Calculated properties

| Crystal | Symmetry | System | Method | Remark | Result | observed |
|---|---|---|---|---|---|---|
| InGa2As3 | Cc | - | r2SCAN | - | formation energy -0.42 eV per atom | - |
| delta-NbN | - | - | r2SCAN | - | formation energy -1.11 eV per atom | NbN (phase not stated): formation enthalpy = -56.2 kcal/mol (298 K) |
| Sr3Mg4Ge4 | Immm | - | r2SCAN | - | formation energy -0.57 eV per atom | - |
| Ca2Pd3Al | R-3m | - | PBEsol | - | magnetic moment 0.00 μB per atom | - |
| Cs2In7Sb | P4mm | wavelength: 633, thickness: 10 | r2SCAN+rVV10, for the best-conducting or the mean polarisation | above a zero of ε1 at 1.05 eV that is too damped to count | energy of the lowest plasmon for the best-conducting or the mean polarisation 9.42 eV | - |
| DyNi2P2 | I4/mmm | - | r2SCAN | - | formation energy -1.09 eV per atom | - |
| Th3AsN3 | R3m | - | r2SCAN+rVV10 | - | shear modulus 58 GPa; Young's modulus 153 GPa | - |
| chalcopyrite AgGaSe2 | - | - | derived from a search for surface states (r2SCAN) | may differ on a face or cut of like energy | share of the crystal's semilocal gap that the face keeps 100 % | - |
| BiTa63N64 | Fm-3m | - | r2SCAN | - | volume 10.8 Å³ per atom | - |
| ScAl2Ge2 | P-3m1 | - | PBEsol | - | magnetic moment 0.00 μB per atom | - |
| hexagonal CdTe | - | substitutional arsenic on the tellurium site (As_Te) | the study of a defect (r2SCAN+rVV10, against HSE06's band edges) | - | defect's formation energy in mid-gap, under the growth that favours it 0.42 eV | - |
| ZnGaAlS4 | I-4 | - | r2SCAN | - | formation energy -1.04 eV per atom | - |
| HgBeTe2 | I-42d | - | r2SCAN | - | calculated band gap 1.43 eV | - |
| inverse spinel MgGa2O4 | Imma | - | r2SCANh | - | magnetic moment 0.00 μB per atom | - |
| Sr2Ti3Ta4O18 | P21/c | - | an optimally tuned hybrid (PBE-based) | - | tuned share of exact exchange at short range 23.4 %; spread of the Wannier function that it's tuned on 1.17 Å² | - |
| tetragonal NaTaO3 | - | - | r2SCAN | - | density 7.05 g/cm³; energy above competing phases 8 meV/atom; cohesive energy 6.40 eV/atom | NaTaO3 (Pnma): density = 7.127 g/cm³ (single crystal) |
| Ti2GeN | P63/mmc | - | r2SCAN | - | surface energy of the lowest termination of the easiest face at the N-rich limit 1.47 J/m²; work function of the lowest termination of the easiest face at the N-rich limit 3.57 eV | - |
| Pd6S | P-31c | (11-23) surface | RPBE | - | surface energy 0.87 J/m² | - |
| Pt9Ag17P | R3m | no spin | r2SCAN | - | volume 16.5 Å³ per atom | - |
| BaGa(BO3)F2(0001) surface | P63/m | - | r2SCAN+rVV10 | - | surface energy 0.78 J/m² | - |
| Nb26Ag | Im-3m | no spin | r2SCAN | - | volume 18.0 Å³ per atom | - |
| MnP-type CrAs | - | no spin | r2SCAN | - | formation energy -0.02 eV per atom | - |
| CaIrCu | Imma | compare: mixture | RPBE | - | volume in RPBE 18.02 Å³ per atom; formation energy in RPBE -0.311 eV per atom; largest moment on an atom in RPBE 0.00 μB | - |
| IrPt | R-3m | - | r2SCAN | - | formation energy 0.03 eV per atom | - |